| Formula | Case | Functional | Remark | ⁶⁷Zn NMR quadrupolar coupling parameter C_Q [MHz] |
|---|---|---|---|---|
| amorphous InGaZnO4 of low density (5.24 g/cm³) | Zn atom (bonded to 4 O at 1.90 to 2.06 Å), defect-free, quenched sample 5 | LAK on r2SCAN geometries | such values missed their lab check; a learned potential made the glass | -23.3 |